Computed values

Q: What does r2SCAN give for MoZr2C3 (P3m1)?
A: The formation energy from the elements is -0.15 eV per atom.

Q: What does r2SCAN+rVV10 give for Hf₂TiS₃Se₃ (R3)?
A: The formation energy from the elements is -1.61 eV per atom.